Crystal & Symmetry & System & Functional & Remark & Result \\
\hline
surface reaction CCN_ads → CN_ads + C$_{ads}$ over Rh(111) & - & - & r2SCAN+rVV10//rev-vdW-DF2 & the same calculation in rev-vdW-DF2 missed its lab check; the slab's lower magnetic state isn't used & activation barrier from the adsorbed reactant 1.07 eV \\
bare Ru(0001) & - & reaction [C4H9S]* + SiH3(NiPr2) → NiPr2* + [C4H9S]SiH3 (SiH3(NiPr2) = (diisopropylamino)silane) at a full inhibitor layer of butanethiol (bound by BuSH → C4H9S* + ½ H2; 5.7 per nm²), 1.57 nm² cell, gas at 10 Pa & transition-state theory on optB88-vdW//r2SCAN+rVV10 & not checked against measurements; from a constrained structure, not a true saddle; with estimated vibrations & log10 of the rate constant of the reaction from the adsorbed state in s⁻¹ (250 °C) -51.6 \\
gaseous CoF2Cl & - & name: chlorodifluorocobalt & r2SCAN-D4//ωB97X-D3(BJ) & not checked against measurements; not a one-electron transition, so may not be a spectrum's first strong band & anion vertical detachment energy 3.87 eV \\
an isolated pair of neutral P and S atoms & - & lowest electronic state found & scalar-relativistic r2SCAN & - & highest occupied orbital energy (0.125 Å apart) -2.89 eV; highest occupied orbital energy (0.15 Å apart) -2.69 eV; highest occupied orbital energy (0.2 Å apart) -2.10 eV; highest occupied orbital energy (0.25 Å apart) -5.67 eV; highest occupied orbital energy (0.3 Å apart) -7.59 eV; highest occupied orbital energy (0.35 Å apart) -8.10 eV \\
wurtzite GaN & #186 & interstitial Pt atom (Pt$_{i}$), charge +2, atom: Ga with 3 N at 1.86 to 2.08 Å and 1 Pt at 2.32 Å, 2.3 Å from the defect & r2SCAN ΔSCF & such values missed their lab check, which had only other elements & core-level Ga 2p binding-energy shift (relative to the perfect crystal) 1.39 eV; initial-state part of the Ga 2p shift (relative to the perfect crystal) 1.68 eV; final-state (screening) part of the Ga 2p shift (relative to the perfect crystal) -0.29 eV \\
otherwise H-covered Si(001)-2×1 & - & reaction H2Se(g) → SeH* + H* (dissociative adsorption) at the two atoms of one dimer (bare Si and bare Si), 2.36 nm² cell & r2SCAN+rVV10 & - & zero-point correction to the adsorption energy before reaction 0.07 eV; zero-point correction to the reaction energy (from the separated reactants to the product) 0.08 eV \\
amorphous Al$_2$O$_3$ with a surface OH density of 7.2 nm⁻² & - & Cl atom (bonded to Hf; accepting 3 H bonds from O) of intact adsorbed HfCp2Cl2, surface coverage 0.90 nm⁻² & r2SCAN+rVV10 & one small patch, and a learned potential made the glass; the surface is metastable, as it has a lower form & bond length Cl-Hf 2.68 Å; shortest hydrogen-bond length from H to its acceptor (accepted from O) 2.12 Å; height above the adsorbate-free surface's top heavy atom -0.4 Å \\
NH$_2$/NH-terminated β-Si$_3$N$_4$(0001) (6.0 NH$_2$ nm⁻², 6.0 NH nm⁻²) & - & band of the skeletal bend at C bonded to three C and Hf (mixed with the skeletal bend at CH bonded to two C and Hf; the lower in wavenumber of 2 such; 4 modes per cell) at the reacting site after the step N-H* + Hf(MeCp)2Me(OMe) → N-Hf(MeCp)2(OMe)* + CH4, 1.5 nm² surface cell & r2SCAN+rVV10 & not checked against measurements; the product may have lower forms; less sure, as it couples to atoms that were held & infrared intensity (per cell, field normal to the surface) 3.3 km/mol \\
amorphous SiO2 with 1.4 free OH per nm² & - & etch step (*O)3SiF + HF(g) → (*O)2SiF2 + *OH (HF breaking the Si-O back bond), at the Si that starts bonded to F at 1.58, O at 1.62, O at 1.64 and O at 1.66 Å, whose 1.66 Å bond breaks, 1.45 nm² cell & r2SCAN+rVV10 & one patch of a glass that a learned potential made; one site of one small amorphous model; the surface is metastable, as it has a lower form & length of the new Si-F bond in the product 1.59 Å; length of the new O-H bond in the product 0.96 Å \\
wurtzite Al$_{0.75}$Sc$_{0.25}$N with carbon and oxygen impurities occupying 4.17% and 4.17% of the anion sublattice, respectively & - & σ = 0, monodomain, single SQS configuration, Al$_{36}$Sc$_{12}$C$_2$N$_{44}$O$_2$ & LDA & not checked against measurements & piezoelectric constant e33 2.82 C/m²; piezoelectric constant e31 -0.89 C/m²; piezoelectric constant e15 -0.28 C/m²; piezoelectric constant e31,f of a clamped film -2.62 C/m² \\
surface-bound RuO(OH) on aluminum-terminated RuAl(100) & - & - & rev-vdW-DF2 & this method missed its lab check & formation energy (against Ru(s), H2O(g) and H2(g)) -0.55 eV \\
aqueous cleavage of the Si-O bond of Si(OH)2(O⁻)-OSiH3 (a cluster model of SiO2 in an alkali) by F⁻ & - & 3 extra explicit H2O, [etchant] = 1 M, associative pathway & ωB97M-V/C-PCM//B3LYP-D4 & this method missed its lab check; the change with temperature is unreliable; continuum solvation is poor at so high a charge & log10 of the Eyring rate per bond in s⁻¹ (80 °C, 1 mol/L of etchant) 3.9 \\
a-InGaZnO$_4$ (low density, 5.24 g/cc) & - & O atom (bonded to 2 In, 1 Ga and 1 Zn; 3.32 Å from the defect) at interstitial H (charge -1; as a hydroxyl; nearest metals Ga at 2.5 Å, In at 2.6 Å, In at 2.8 Å, In at 2.8 Å and In at 3.1 Å) & r²SCAN & not checked against measurements; a learned potential made the glass; metals trap two of the electrons, and in HSE06 such forms are almost never as stable as charge +1; without the cell's charged background, about 0.2 eV higher per unit of positive charge; with the core hole its sign may differ & initial-state O 1s binding-energy shift (relative to its element's mean in the defect-free film) 0.22 eV; initial-state O 1s binding-energy shift (relative to the same atom without the defect) 0.12 eV \\
baddeleyite (ZrO$_2$) & - & substitutional S impurity at the O site (S$_{O}$), O site, CN = 3 (Zr), d$_{avg}$ = 2.09 Å, M = 1 μB (q = +3), 0 μB (q = +2), metastable at q = +2 & HISS & it has rearranged away from the named sites; one charge is never the lowest (negative U); the host also self-traps holes; such barriers missed their lab check, and real ones can be far lower & classical capture barrier from the configuration-coordinate curves (hole capture at charge +2) 0.03 eV; Marcus capture barrier (hole capture at charge +2) 0.02 eV \\
bare W(100) slab & - & one impact of a neutral 25 eV He atom, incident along the normal, on a line that passes 0.53 Å from W at the top and 1.73 Å from W 1.5 Å below the top, slab at 0 K, at the moment of the greatest force on the projectile & PBEsol on r2SCAN geometries & not checked against measurements; one trajectory, not a mean & potential energy (relative to the slab at rest and the projectile far away) 18.65 eV \\
gaseous NbCl5 & - & name: niobium pentachloride & binary-encounter-Bethe (BEB) theory on Hartree-Fock orbitals with an ωB97M-V threshold & not checked against measurements; Hartree-Fock's electronic state may differ from DFT's & electron-impact ionization rate coefficient (Maxwellian electrons, kT = 2 eV) 2.3e-16 m³/s; electron-impact ionization rate coefficient (Maxwellian electrons, kT = 3 eV) 2.5e-15 m³/s; electron-impact ionization rate coefficient (Maxwellian electrons, kT = 5 eV) 2e-14 m³/s; electron-impact ionization rate coefficient (Maxwellian electrons, kT = 10 eV) 1.2e-13 m³/s \\